Computed values

## YCo2SiB (I4mm)
DFT (r2SCAN) results
main component Vzz of the EFG tensor at Si: 2.22 ×10²¹ V/m²
silicon electric field gradient (EFG) asymmetry parameter: 0.00
main component Vzz of the EFG tensor at B: 0.96 ×10²¹ V/m²
boron electric field gradient (EFG) asymmetry parameter: 0.00
B NQCC (absolute value): 0.938 MHz
maximum boron nuclear quadrupole resonance (NQR) frequency: 0.469 MHz

## Sr₃PN (Pm3̄m)
r2SCAN+rVV10 results
main component Vzz of the EFG tensor at Sr: -24.0 ×10²¹ V/m²
strontium electric field gradient (EFG) asymmetry parameter: 0.00
Sr NQCC (absolute value): 177 MHz
maximum strontium nuclear quadrupole resonance (NQR) frequency: 29.5 MHz
main component Vzz of the EFG tensor at P: 0.00 ×10²¹ V/m²
main component Vzz of the EFG tensor at N: 0.00 ×10²¹ V/m²

## La₄MgZn₃ (Pmmm)
DFT (r2SCAN) results
absorptive part of the interband relative permittivity at 3 eV: 8.7
absorptive part of the interband relative permittivity at 5 eV: 5.8

## Pt₆SnBi (P4/mmm)
DFT (r2SCAN) results
absorptive part of the interband relative permittivity at 3 eV: 20
absorptive part of the interband relative permittivity at 5 eV: 8.3